DFT results

Zr2S3 (R-3), (11-20) surface, 6.1 Å film
functional: MACE-MPA-0 (machine-learned potential)
surface energy: 0.58 J/m2

La2OSe2 (Cmc21), (110) surface, 4.0 Å film
functional: SevenNet-0 (machine-learned potential)
surface energy: 0.57 J/m2

AlCo₃Ti₂ (Cmmm), (100) face, film 8.2 angstroms in thickness
functional: N12
remark: doubtful: it includes the strain energy of another functional's geometry
surface energy: 2.20 J/m2

YAsTe (Pnma), (001) surface, 4.0 Å film
functional: PBEsol
surface energy: 0.63 J/m2

Ni4Zn (I4/m), (110) surface, 3.9 Å film
functional: vdW-DF2
remark: doubtful: it includes the strain energy of another functional's geometry
surface energy: 2.03 J/m2

Al₆Cu₂CoRu (P3m1), (112̄0) face, film 6.1 angstroms in thickness
functional: PBEsol
surface energy: 1.73 J/m2

BaHOBr (Pnma), (010) face, film 6.5 angstroms in thickness
functional: LDA
remark: doubtful: it includes the strain energy of another functional's geometry
surface energy: 0.47 J/m2

LuYS₃ (Cmcm), (110) face, film 14.3 angstroms in thickness
functional: r2SCAN+rVV10
surface energy: 1.27 J/m2

Nb₂Hf₂CN₂ (Imm2), (100) face, film 11.0 angstroms in thickness
functional: HSE03
remark: doubtful: it includes the strain energy of another functional's geometry
surface energy: 1.73 J/m2

CdPb₂S₂Se (P1), (010) face, film 4.2 angstroms in thickness
functional: HSE06
surface energy: 0.16 J/m2

Al₂Ga₃N₂P₃ (I4̄m2), (100) face, film 7.2 angstroms in thickness
functional: r2SCAN+D3(BJ)
remark: doubtful: the cells may differ in a second way, such as a distortion that only some of them made, so their differences needn't come from the stated change
surface energy: 1.07 J/m2

In₂Ni₄Sr (I4/mcm), (101) face, film 13.8 angstroms in thickness
functional: BEEF-vdW
remark: doubtful: it includes the strain energy of another functional's geometry
surface energy: 1.03 J/m2